Calculations on ordered Cs0.5Rb0.5LuO2 in P-6m2 with PBEsol yield a static ε_r of 16.6.

With r²SCAN, we obtain for GaAlAs2 in Pmm2 a static ε_r of 11.7.

Calculations on Ga2HgS2Se2 in C2 (under 2 GPa pressure) with PBEsol (remark: doubtful) yield a static ε_r of 12.3.

Calculations on Al2CO (aluminum monoxycarbide) in R-3m with PBEsol (remark: doubtful) yield a static ε_r of 15.2.

Calculations on Cd2Zn2SSe3 in R3m with PBEsol (remark: doubtful) yield a static ε_r of 11.1.

Calculations on Ga2STe3Zn in P1 with r²SCAN yield a static ε_r of 11.2.

Calculations on ordered Mg0.2Cd0.2Zn0.6S in R3m (-2% uniaxial deformation along [1-100]) with PBEsol yield a static ε_r of 8.7.

With r²SCAN+D3(BJ)-ATM, we obtain for Na7NbO6 in R3 a static ε_r of 11.9.